DFT results

We ran DFT (LDA) on SbGa2AlN4 (P-42m) (remark: doubtful: it includes the strain energy of another functional's geometry) and found that its E_f is -0.39 eV atom⁻¹.